DFT results

When monoclinic Co3ZrO5 (space group #14) is calculated with r²SCAN+U, the net moment is 0.00 μB/atom.

When the (10-1) monoclinic SbBr surface (space group #11) is calculated with r²SCAN+rVV10, the surface energy is 0.12 J/m2.

When monoclinic PtTi2Te4 (space group #12) is calculated with r²SCAN+rVV10, the energy of formation is -0.67 eV/atom.

We ran DFT-r2SCAN on tetragonal Ni2Pd3Cu (space group #123) and found that its volume is 13.0 Å³/atom.

We ran DFT-r2SCAN on cubic Sc3VCr2CH (space group #227) and found that its volume is 15.0 Å³/atom.

We ran G0W0@r²SCAN, before the exciton on triclinic Ba3Si2B6O16 (space group #2) and found that its calculated band gap by G0W0, before the exciton is 8.68 eV.

When Zn3Fe2Al4Te12 (space group I-42m) is calculated with HSE06+D3, the calculated band gap is 1.18 eV.

We ran DFT-r2SCAN on Y3ZrP4 (space group R-3m) and found that its shear modulus is 72 GPa and its Young's modulus is 174 GPa.

When trigonal Y2AgNiO5 (space group #143) is calculated with r²SCAN+U, the volume is 13.3 Å³/atom.

When FePb2Sb (space group C2/m) is calculated with r²SCAN+rVV10, the calculated band gap is 0.00 eV.

We ran DFT-r2SCAN on monoclinic Y2Ti3B2 (space group #13) and found that its energy of formation is -0.39 eV/atom.

When orthorhombic Mn2Ti3N5 (space group #71) is calculated with DFT-r2SCAN, the density is 5.68 g/cm³, the energy above competing phases is 22 meV/atom, the cohesive energy is 5.83 eV/atom and the states at Fermi level is 0.36 per eV per atom.

We ran DFT-HSE06 on triclinic Y6TiF22 (space group #2) and found that its calculated band gap is 6.08 eV.

When cubic AlSi (space group #216) is calculated with DFT-r2SCAN, the net moment is 0.00 μB/atom.

When monoclinic Cs2SnI4Cl2 (space group #12) is calculated with DFT-r2SCAN, the volume is 42.3 Å³/atom.

We ran DFT-r2SCAN on cubic IrSi2 (space group #225) and found that its density is 9.02 g/cm³, its energy above competing phases is 58 meV/atom, its cohesive energy is 6.02 eV/atom and its states at Fermi level is 0.31 per eV per atom.